DFT results

RaCuCdF7 [P21/c] was studied in r2SCAN+U (remark: without scattering by spins), where its lattice thermal conductivity along a at 300 K by the Boltzmann equation in r2SCAN+U equals 0.83 W/(m K), its lattice thermal conductivity along b at 300 K by the Boltzmann equation in r2SCAN+U equals 0.83 W/(m K), its lattice thermal conductivity along c at 300 K by the Boltzmann equation in r2SCAN+U equals 0.80 W/(m K), its lattice thermal conductivity in its best direction at 300 K by the Boltzmann equation in r2SCAN+U equals 0.83 W/(m K) and its mean lattice thermal conductivity with one isotope of each element at 300 K by the Boltzmann equation in r2SCAN+U equals 0.82 W/(m K).

Within Boltzmann equation in r2SCAN+rVV10, with Se's mass set to 32.1, monoclinic Ag2Ga2SeS3 [C2] (temperature: 300, mass of: Se, mass: 32.1) is found to have a mean lattice thermal conductivity at 300 K by the Boltzmann equation in r2SCAN, with one element's mass changed of 0.70 W/(m K), a lattice thermal conductivity in its best direction at 300 K by the Boltzmann equation in r2SCAN, with one element's mass changed of 0.76 W/(m K), a lattice thermal conductivity in its worst direction at 300 K by the Boltzmann equation in r2SCAN, with one element's mass changed of 0.65 W/(m K), a ratio of the best direction's lattice thermal conductivity to the worst's at 300 K by the Boltzmann equation in r2SCAN, with one element's mass changed of 1.16, a mean lattice thermal conductivity with one isotope of each element at 300 K by the Boltzmann equation in r2SCAN, with one element's mass changed of 0.70 W/(m K) and a mean width of the phonons, as a share of their frequency, at 300 K by the Boltzmann equation in r2SCAN, with one element's mass changed of 3.96 %.

Within HSE06 with spin-orbit coupling, KLiP2O6 [C2/c] is found to have an excess of the least direct gap over the band gap by HSE06 with spin-orbit coupling of 0.00 eV and a narrowing of HSE06's band gap by spin-orbit coupling of 0.00 eV.

The (001) surface of Ag2MgSnTe4 [I-42m] was studied in r2SCAN+rVV10 (remark: may be polar), where its surface energy equals 0.78 J/m2.

La2BiO2 [I4/mmm] was studied in r2SCAN+rVV10, with independent particles, where its film's extinction coefficient k at 193 nm equals 1.34 and its film's refractive index n at 193 nm equals 1.82.

The (10-14) facet of rhombohedral Bi10Te3 [R-3m] was studied in r2SCAN+D4, where its work function equals 4.08 eV.

Within r2SCAN+rVV10, rhombohedral BiSc4Te3 [R3m] is found to have a shear modulus of 39 GPa and a Young's modulus of 98 GPa.

Within HSE, Mg4CdTe5 [P3m1] is found to have a calculated least direct gap of 2.49 eV and a calculated band gap with spin-orbit coupling of 2.20 eV.

Within r2SCAN, at 300 K with vibrations, tetragonal ZnScGaO4 [P4_122] is found to have a volume at 300 K with vibrations by r2SCAN of 11.19 Å³ per atom.

Within r²SCAN, rocksalt terbium monosulfide is found to have a contrast of the reflectance between polarisations at 633 nm of 0 points and a redness a* less yellowness b* of -31.8.

Within r2SCAN+U, orthorhombic AlMoO4 [Cmmm] is found to have an energy of formation of -2.55 eV/atom.

Within HSE, tetragonal ordered Ga0.5Al0.5Sb [P-4m2] is found to have a calculated band gap of 1.10 eV.

Within r2SCAN+rVV10, the (1 1 -1) facet of monoclinic Ag2CdSiTe2Se2 [C2] is found to have a surface energy of 0.37 J/m2.

Within r²SCAN, the (1 0 2) facet of orthorhombic Sc3GeTe2 [Fddd] is found to have a surface energy of 0.72 J/m2.

Within optB86b-vdW, trigonal Na2TlCl3 [P-3m1] is found to have a net moment of 0.00 μB/atom.

Cd4ZnSe5 [R3m] (temperature: 300, mass of: Se, mass: 32.1) was studied in Boltzmann equation in r2SCAN, with Se's mass set to 32.1, where its share of the lattice thermal conductivity that is tunnelling between modes at 300 K by the Boltzmann equation in r2SCAN, with one element's mass changed equals 2.00 %, its share of the heat-carrying phonons' scattering that is by four-phonon collisions at 300 K by the Boltzmann equation in r2SCAN, with one element's mass changed equals 31.8 %, its free path beyond which half of the heat is carried at 300 K by the Boltzmann equation in r2SCAN, with one element's mass changed equals 127.2 nm, its lattice thermal conductivity along a at 300 K by the Boltzmann equation in r2SCAN, with one element's mass changed equals 6.09 W/(m K), its lattice thermal conductivity along b at 300 K by the Boltzmann equation in r2SCAN, with one element's mass changed equals 6.09 W/(m K) and its lattice thermal conductivity along c at 300 K by the Boltzmann equation in r2SCAN, with one element's mass changed equals 5.35 W/(m K).

Within HSE, tetragonal ordered PtSe0.25S0.75 [I-42m] is found to have a calculated least direct gap of 1.60 eV.

Within HSE, rhombohedral ditin trioxide [R-3] is found to have a calculated least direct gap of 3.51 eV.

orthorhombic Ca3CrN3 [Cmcm] was studied in r²SCAN, where its bulk modulus equals 94 GPa.

Within r2SCAN+rVV10, CaPbTe2 [P4/mmm] is found to have a net moment of 0.00 μB/atom.

The (3 3 -1) facet of monoclinic Mg2HgSe3 [Cc] was studied in r2SCAN+rVV10, where its surface energy equals 0.51 J/m2.

cubic Mo12NiSi3 [Fm-3] was studied in r2SCAN, for the best-conducting or the mean polarisation (remark: above a zero of ε1 at 0.26 eV that is too damped to count), where its energy of the lowest plasmon for the best-conducting or the mean polarisation equals 23.02 eV.

zincblende aluminium antimonide was studied in r2SCAN with independent particles and HSE06's gap, where absorption reaches 1 per μm (remark: by direct transitions alone, 0.52 eV above the indirect gap), where its photon energy at which absorption reaches 1 per μm equals 2.29 eV.

Within a photodiode's simulation (drift-diffusion, with HSE06's gap and AMSET on r2SCAN's bands), cubic Ba6ZrO8 [Fm-3m] is found to have a photodiode bandwidth of 1.63 GHz, a bandwidth-efficiency product of 1.63 GHz, a saturation current density of 265.9 A/cm² and a quantum efficiency at 193 nm of 100 %.

Within HSE, monoclinic Li2CaBr4 [C2/m] is found to have a calculated least direct gap of 5.90 eV.

Within HSE, monoclinic LYBO [P2_1/c] is found to have a calculated least direct gap of 6.59 eV and a calculated band gap with spin-orbit coupling of 6.59 eV.

When LiF (Fm-3m) is measured, the static permittivity is 9.27 (NaCl structure). Within r2SCAN0, cubic lithium fluoride [Fm-3m] is found to have a static permittivity of 8.3.

tetragonal HfSnO4 [I4_1/amd] was studied in r²SCAN, where its net moment equals 0.00 μB/atom.

Within r²SCAN, tetragonal Y5ZnTe4 [I4/m] is found to have a shear modulus of 35 GPa and a Young's modulus of 87 GPa.

Within r2SCAN+U, triclinic TiV3O8 [P1] is found to have a free path beyond which half of the heat is carried at 300 K by the Boltzmann equation in r2SCAN+U of 37.8 nm and a share of the heat-carrying phonons' scattering that is by four-phonon collisions at 300 K by the Boltzmann equation in r2SCAN+U of 3.9 %.

Within r²SCAN, tetragonal Hf5Si4 [P4_12_12] is found to have a width of the hyperbolic range of photon energy of 0.00 eV, a chroma C* of 1, a lightness L* of 75, a redness a* of -1, a yellowness b* of 0.0 and a least plasma energy over polarisations of 1.63 eV.

Re3Rh [P63/mmc] was studied in r²SCAN, where its width of the hyperbolic range of photon energy equals 0.00 eV, its chroma C* equals 5, its lightness L* equals 77.6, its redness a* equals 2, its yellowness b* equals -5 and its least plasma energy over polarisations equals 5.30 eV.